Simulation summary

- β-lithium aluminum hydride, (001) facet, film thickness 7.8 Å: r²SCAN ionization potential 6.91 eV
- M-type gadolinium tantalate [C2/c], (010) facet, film thickness 5.5 Å: GGA-PBEsol ionization potential 7.00 eV
- IrTaO₄ [C2/m], (100) facet, film thickness 5.9 Å: MS0 ionization potential 6.48 eV
- CaAgBi [P63mc], (10-10) surface, 8.3 Å film: HSE ionization potential 4.34 eV
- Bi₂MgSr₂ [Cmc2₁], (110) facet, film thickness 18.8 Å: optPBE-vdW ionization potential 3.27 eV
- IrSF [P3m1], atomically thin sheet, 4-layer slab: EV93 (remark: doubtful: the smearing may have much effect on the result) ionization potential 3.44 eV
- Zn₂PAt [I-42d], (110) facet, film thickness 4.2 Å: GGA-PBEsol ionization potential 5.65 eV
- alpha-V2O5 [Pmmn], (100) surface, 7.1 Å film: r²SCAN+D3(BJ)-ATM ionization potential 7.93 eV
- ordered Mg₀.₅Cd₀.₅Se₀.₇₅Te₀.₂₅ [R3m], (11-20) facet, film thickness 6.5 Å: HSE ionization potential 6.08 eV
- BaCdBiF, (100) film, about 9 Å thick (on the ordered crystal's own axes), with P for the outermost Bi: r²SCAN ionization potential 2.50 eV
- IrScO₄ [P2₁/c], (001) facet, film thickness 10.6 Å: HSE ionization potential 6.17 eV
- Na₆AsBi [P-6m2], (11-20) facet, film thickness 5.2 Å: r²SCAN ionization potential 2.88 eV
- BaGeP₂ [I-42d], (110) facet, film thickness 20.3 Å: DFT-LDA ionization potential 3.90 eV
- NbTaSnO₆ [Cm], (010) facet, film thickness 7.7 Å: GGA-PBEsol ionization potential 6.04 eV
- SnSrRb₂Te₄ [I-42m], (100) facet, film thickness 13.0 Å: rev-vdW-DF2 ionization potential 5.25 eV
- TeAsI [P2₁/m], atomically thin sheet, 4-layer slab: DFT-LDA ionization potential 5.41 eV
- CdO [I4/mcm], (110) surface, 10.8 Å film: GGA-PBEsol ionization potential 4.87 eV
- wolframite-type MgMoO4 [P2/c], (110) surface, 3.6 Å film: TASK ionization potential 7.25 eV
- Rb2HOCl [P21/m], (010) surface, 8.8 Å film: HSE12s ionization potential 6.13 eV
- Cu₂MgSiS₂Se₂ [Fmm2], (110) facet, film thickness 11.0 Å: r²SCAN ionization potential 5.59 eV
- Al₅NAs₄ [Cm], (010) facet, film thickness 7.7 Å: WC ionization potential 5.34 eV
- Bi₂CdK₄ [R-3m], (11-20) facet, film thickness 6.1 Å: HSE ionization potential 2.84 eV
- BiSbSeTe₂, atomically thin sheet: r²SCAN ionization potential 5.27 eV
- AuRbCsCl [R3m], (11-20) facet, film thickness 7.2 Å: vdW-DF-cx ionization potential 4.02 eV
- MnTeMoO6, neutral Mn vacancy in a sheet, 36-atom cell: HISS (remark: doubtful) ionization potential 8.33 eV
- Ba₂CdAsBi [Cmc2₁], (100) facet, film thickness 9.4 Å: HSE ionization potential 3.52 eV
- LaH₂I [P-3m1], atomically thin sheet, 1-layer-thick film: N12-SX ionization potential 6.28 eV
- KCl₂ [C2/m], (010) facet, film thickness 8.7 Å: PBEsol+D3(BJ) ionization potential 5.96 eV
- Ag₃PTe₄ [Pmn2₁], (100) facet, film thickness 4.3 Å: HSE03 ionization potential 4.93 eV
- Cs4KH5 [R-3m], (11-20) surface, 4.3 Å film: r²SCAN ionization potential 3.32 eV
- ZrRb₂Br₆, (111) thin film, thickness ≈ 12 Å, indices referred to the ordered cell, Cs substituted for the outermost Rb: PBEsol+SOC ionization potential 6.09 eV
- SrBiO2Br [P21/m], (010) surface, 8.5 Å film: r²SCAN ionization potential 5.93 eV